First-principles data

- P at the bcc Mo Σ3(110) twist grain boundary, substitutional at the most open Mo site, one solute per 0.84 nm²: r²SCAN (remark: this method missed its lab check) segregation energy from a substitutional site in bulk Mo (negative if bound) -0.03 eV